the reaction cyclo[C(CH3)(O)CHCHCHCHCH]* → PhMe* + O* on Mo(110) was studied in rev-vdW-DF2 (remark: not checked against measurements), where its surface reaction energy ΔE, each adsorbate in its own cell equals -1.78 eV.

Within transition-state theory on r2SCAN+rVV10, the reaction O-H* + HfCp(NMe2)3 → O-Hf(C5H5)(NMe2)2* + HNMe2 (HfCp(NMe2)3 = (cyclopentadienyl)tris(dimethylamido)hafnium) at a full inhibitor layer of butyltrihydroxysilane (bound by Si(nBu)(OH)3 + H* → SiC4H11O2* + H2O; 2.8 per nm²) on amorphous SiO2 film surface with an areal OH density of 4.1/nm² (cell footprint 1.45 nm², gas pressure set to 10 Pa) (remark: not checked against measurements; an unconfirmed saddle; one patch of a glass that a learned potential made; the separated products may be too high; the slab has a lower form; with estimated vibrations) is found to have a log10(r_net / s⁻¹) per site at 150 °C, competing reactions neglected of -9.6, a log10(r_net / s⁻¹) per site at 250 °C, competing reactions neglected of -8.7 and a log10(r_net / s⁻¹) per site at 350 °C, competing reactions neglected of -8.1.

An O atom (neighbours Ga at 1.88 Å (which has 4 O), Zn at 2.00 Å (4 O), Zn at 2.13 Å (4 O), In at 2.26 Å (4 O); 3.31 Å from the defect) at an O vacancy (charge +1; the missing O was bonded to 2 In and 1 Ga; nearest metals In at 1.9 Å, In at 2.2 Å, Ga at 2.9 Å, Ga at 3.2 Å and Zn at 3.2 Å) in amorphous InGaZnO4 of low density (5.53 g/cm³) was studied in HSE06 on r2SCAN geometries (remark: not checked against measurements; a learned potential made the glass; this form is never the stable one in HSE06), where its contact hyperfine parameter for O-17 equals -50.8 MHz, its smallest-magnitude principal value of the ¹⁷O hyperfine tensor equals -38.6 MHz, its principal ¹⁷O hyperfine coupling constant of intermediate magnitude equals -38.6 MHz and its largest-magnitude principal value of the ¹⁷O hyperfine tensor equals -75.2 MHz.

Within RPBE//rev-vdW-DF2, the reaction Ru(C6H6)(chd)* → Ru(cyclo[CCHCHCHCHCH])(chd)* + H* on Ru(0001) precovered with 7.5 O per nm² (1.59 nm² cell, chd: 1,3-cyclohexadiene) (remark: the barrier may be too high, as the path starts above the reactants' lowest state; the reactant is unbound in this method, so this means little) is found to have a forward activation barrier from the adsorbed reactant of 0.85 eV.

Within PBEsol ΔSCF on r2SCAN+rVV10 geometries, an O atom (bonded to C, and to Hf of the surface) of intact adsorbed acetic acid on monoclinic HfO2(-111) fluorinated to 18.3 F atoms/nm² (coverage 0.76 × 10¹⁴ cm⁻²) (remark: not checked against measurements; the surface is metastable, as it has a lower form; a bond of the surface opens) is found to have an O 1s binding energy shift relative to O bonded to C in gas-phase AcOH of 1.06 eV.

The reaction Si-H* + InMe3 → Si-InMe2* + CH4 (ligand exchange on a hydrogen-ended surface) on Si(100)-(2×1)-H with singly H-terminated dimer atoms (lateral cell area of 1.18 nm²) was studied in ωB97M-V//r2SCAN+rVV10 with a CCSD(T) cluster correction (remark: not checked against measurements), where its Ea (relative to the adsorbed state) equals 1.32 eV, its ETS − E(separated reactants) equals 0.78 eV, its reverse activation barrier measured from the adsorbed final state equals 2.20 eV and its overall kinetic barrier for reaction and desorption (largest cumulative climb between any state and a later one) equals 1.32 eV.

Within r2SCAN, InGaZnO4 (R3m) with Hf on 4% of the Ga sites (4.9×10²⁰ cm⁻³) (crystal with Ga and Zn in separate layers, periodic array of neutral dopants, at the undoped r2SCAN lattice, no spin-orbit coupling) (remark: not checked against measurements) is found to have a Fermi energy EF above the conduction-band minimum (CBM) of 0.775 eV.

the Rh(C2H5)Cl2 adsorbate on Rh(111) was studied in rev-vdW-DF2, where its net QTAIM charge on the adsorbate equals -0.45 e, its change in work function due to adsorption of one adsorbate per 1.01 nm² equals -0.77 eV and its highest unscaled harmonic adsorbate frequency ω_max equals 3052 cm⁻¹.

Ru substituting for Rh at the Σ3 (111)[1-10] symmetric tilt grain boundary in CsCl-type RhAl (one solute atom per 0.61 nm²) was studied in r2SCAN (remark: not checked against measurements), where its minimum segregation energy over all sites, relative to a substitutional site in bulk RhAl (negative if bound) equals 0.28 eV.

a-In-Ga-Zn-O (In:Ga:Zn = 2:3:1) containing an H_i defect (N = 174 atoms, sample 3) was studied in r2SCAN + transition-state theory (remark: a learned potential made the glass; the activation energy is too high, to judge by measurements), where its activation energy for defect diffusion (charge +1, 100–400 °C) equals 1.03 eV and its log10 D0 (cm²/s), q = +1, 100–400 °C equals -2.3.

N on O's site next to a vacancy of O in β-Ga2O3 (C2/m) (charge +2, spin 1/2, on the O site with 4 Ga at a mean 2.01 Å and the O site with 3 Ga at a mean 1.87 Å, about C1 symmetry, nucleus: Ga with 6 O at 1.92 to 2.09 Å, 3.43 Å from the atom with the most spin) was studied in HSE06, where its ⁶⁹Ga quadrupole coupling constant equals 12.4 MHz, its η equals 0.36 and its net unpaired spin inside the atomic Voronoi polyhedron equals -0.001 electrons.

Within transition-state theory with Eckart tunneling on r2SCAN-D4//ωB97X-D3(BJ), the gas-phase oxidative addition Ir(acac)(cod) + HI → IrH(acac)(cod)I (acac: acetylacetonate, cod: 1,5-cyclooctadiene) (remark: the same calculation in ωB97M-V missed its lab check on rates; overstated, as the saddle lies below the reactants; may be far slower at low pressure) is found to have a decadic logarithm of the reaction rate constant in cm³ per molecule per second at 100 °C in the high-pressure limit of -9.9, a decadic logarithm of the reaction rate constant in cm³ per molecule per second at 200 °C in the high-pressure limit of -10.7, a decadic logarithm of the reaction rate constant in cm³ per molecule per second at 300 °C in the high-pressure limit of -11.3 and a decadic logarithm of the reaction rate constant in cm³ per molecule per second at 400 °C in the high-pressure limit of -11.7.

an isolated pair of neutral He and Fe atoms (lowest electronic state found, spin-unrestricted) was studied in scalar-relativistic r2SCAN, where its excess of α over β electrons at an interatomic distance of 0.05 Å equals 2, its excess of α over β electrons at an interatomic distance of 0.07 Å equals 2, its excess of α over β electrons at an interatomic distance of 0.1 Å equals 2, its excess of α over β electrons at an interatomic distance of 0.125 Å equals 2, its excess of α over β electrons at an interatomic distance of 0.15 Å equals 2 and its excess of α over β electrons at an interatomic distance of 0.2 Å equals 2.

The etch step *NbOCl + *Cl → NbOCl2(g) (the Nb is an adatom, and takes Cl from the terrace) on Nb(110) bearing 0.8 terrace Cl per nm² (A = 1.23 nm² per surface cell) was studied in transition-state theory on RPBE//r2SCAN+rVV10 (remark: not checked against measurements; the products lie above the transition state; the saddle may be that of another motion), where its log10(k/s⁻¹) for barrier crossing at 25 °C equals 5.5, its log10(k/s⁻¹) for barrier crossing at 250 °C equals 8.5 and its log10(k/s⁻¹) for barrier crossing at 600 °C equals 10.1.

one added water molecule (whole or as two hydroxyls) in amorphous In-Zn oxide (In:Zn = 1:1) (Fermi level at the conduction band minimum, against water vapour) was studied in HISS (remark: a learned potential made the glass; not checked against measurements, and a related check on crystals missed; without dispersion), where its standard deviation over sites beside voids of the formation energy (charge 0, as two hydroxyls) equals 0.41 eV and its standard deviation over sites beside voids of the formation energy (charge 0, as a whole molecule) equals 0.34 eV.

The reaction O-H* + MoO2Cl2 → O-MoO2Cl* + HCl at a full inhibitor layer of acetylacetone (enol) (bound by Hacac + OH* → C5H7O2* + H2O; 3.6 per nm²) on amorphous Al2O3 film surface with an areal OH density of 7.2/nm² (cell footprint 1.11 nm², gas pressure set to 10 Pa) was studied in transition-state theory on rev-vdW-DF2//r2SCAN+rVV10 (remark: not checked against measurements; one patch of a glass that a learned potential made; the slab has a lower form; with estimated vibrations), where its log10(r_net / s⁻¹) per site at 250 °C, competing reactions neglected equals -9.2, its log10(r_net / s⁻¹) per site at 400 °C, competing reactions neglected equals -7.3 and its log10(r_net / s⁻¹) per site at 550 °C, competing reactions neglected equals -6.0.

Within PBEsol + transition-state theory with r2SCAN vibrations, a vacant Al site (Vac_Al) in RuAl (Pm-3m) (remark: the same calculation in r2SCAN missed its lab check on diffusion in compounds; its lowest form is Ru vacancy plus Ru on Al's site; uses lower magnetic states in which it wasn't relaxed) is found to have a base-10 logarithm of the defect diffusivity in cm²/s at 300 °C of -25.8.

Randomly placed Si atoms on Pd sites in PdSi (Pnma) (6.2 per 100 lattice sites, or 12% of the Pd sites) was studied in PBEsol (remark: a cell changed shape, which a film might not allow), where its theoretical density equals 7.00 g/cm^3 and its ΔV/V0 vs. the defect-free crystal with equal site count (uncertainty ≥ 0.5 percentage points) equals 1.8 %.

Within DD-RSH-CAM, Ge-site Si (Si_Ge) in alpha-GeSe (Pnma) is found to have a nearest-neighbour distance dNN of Si (neighbour: Se), charge 0 of 2.42 angstrom and an off-centre displacement of the Si atom at charge 0 of 0.08 angstrom.

An O atom (neighbours Ga at 1.81 Å (which has 3 O), Zn at 1.87 Å (4 O), Zn at 1.91 Å (4 O); 2.89 Å from the defect) at an O vacancy (charge +1; the missing O was bonded to 2 Ga and 2 Zn; nearest metals Ga at 1.8 Å, Zn at 2.2 Å, Zn at 2.4 Å, Ga at 3.0 Å and Zn at 3.1 Å) in a-InGaZnO (In:Ga:Zn = 1:3:6) was studied in LAK on r2SCAN geometries (remark: not checked against measurements; a learned potential made the glass; it may ionize in a larger cell; this form is never the stable one in HSE06), where its contact hyperfine parameter for O-17 equals -72.0 MHz, its smallest-magnitude principal value of the ¹⁷O hyperfine tensor equals -63.9 MHz, its principal ¹⁷O hyperfine coupling constant of intermediate magnitude equals -64.0 MHz and its largest-magnitude principal value of the ¹⁷O hyperfine tensor equals -88.2 MHz.

The reaction MoF6 → MoF6* (between the inhibitors) at a full inhibitor layer of butanal (bound by butanal → C4H7O* + ½ H2; 5.6 per nm²) on pristine TiN(100) (slab cell with a surface area of 1.78 nm²) was studied in r2SCAN+rVV10 (remark: not checked against measurements; the adsorbed precursor is ionized, so this holds only at about one per cell; the top may be a constrained point on the way into the layer), where its activation energy Ea referenced to the adsorbed state equals 0.63 eV.

An O atom (bonded to 4 Zn at 1.91 to 1.97 Å) in a-InGaZnO (In:Ga:Zn = 4:2:3) (quenched sample no. 3, free of defects) was studied in LAK on r2SCAN geometries (remark: such values missed their lab check; a learned potential made the glass; the sign means little, as η is near 1), where its nuclear quadrupole coupling constant C_Q of ¹⁷O equals 1.88 MHz.

Within r2SCAN ΔSCF on r2SCAN+rVV10 geometries, a C atom (bonded to 3 F and C; C-F 1.34 to 1.35 Å, C-C 1.51 Å) of intact adsorbed hexafluoroacetylacetone (enol) on bare W(110) (coverage 0.88 per nm²) (remark: not checked against measurements) is found to have a core-level C 1s binding-energy shift (relative to C bonded to 3 F and C in gaseous Hhfac, 1.32, 1.34, 1.35 and 1.54 Å from its heavy neighbours, after adding the adsorbate-free surface's work function) of -2.43 eV, an initial-state part of the C 1s shift (relative to C bonded to 3 F and C in gaseous Hhfac, 1.32, 1.34, 1.35 and 1.54 Å from its heavy neighbours, after adding the adsorbate-free surface's work function) of -0.15 eV and a final-state (screening) part of the C 1s shift (relative to C bonded to 3 F and C in gaseous Hhfac, 1.32, 1.34, 1.35 and 1.54 Å from its heavy neighbours, after adding the adsorbate-free surface's work function) of -2.28 eV.

gaseous ZnEt(OSiMe3)⁻ (doublet, anion of: ethyl(trimethylsiloxo)zinc) was studied in ωB97X-D3(BJ) (remark: the ion is at best metastable), where its Zn–C distance (center to ligand) equals 2.045 angstrom, its Zn–O interatomic distance equals 1.931 angstrom and its angle subtended at Zn by C and O equals 116 degrees.